First-principles data

| Crystal | Space group | Case | Theory | Strain energy [meV/atom] | Mean in-plane stress (negative in compression) [GPa] |
|---|---|---|---|---|---|
| Ba2HfS2Se2 | I4/mmm, #139 | (001) plane strained biaxially by -1.2% | GGA-PBEsol | 4.026 | -1.940 |